Q: What does r2SCAN+rVV10 give for Cs2TlCuBr4 [Cmcm]?
A: The enthalpy of formation is -1.24 eV per atom.

Q: What does r2SCAN+rVV10 shifted to the HSE06 gap give for ordered Cd0.25Zn0.75Se [P-4m2]?
A: The computed absorption threshold measured from the band-gap energy is 0.05 eV, the direct optical absorption onset E_onset at 10 μm⁻¹ is 3.39 eV, the direct optical absorption coefficient α at λ = 589 nm is 0.00 per μm and the theoretical maximum power conversion efficiency of a 0.5 μm thick solar cell from direct absorption is 18.8 %.

Task: estimate the r2SCAN+rVV10 result for C22H16N2O14 [P-1].
Answer: conduction-band effective mass at 9° from the c axis 17 m₀

Task: estimate the r2SCAN+U result for La2MgNiO6 [R-3].
Answer: bulk modulus K 168 GPa